DFT results

Within LDA on r2SCAN+rVV10 geometries, a 180° wall with an (010) wall plane in the polar o-phase (Pca2_1) of HfO₂ (in-register polar layers with reversed tetragonal pattern (locally Pbca), a strained +3%, b strained 0%) (remark: not checked against measurements) is found to have a domain wall energy density of -13.7 mJ/m².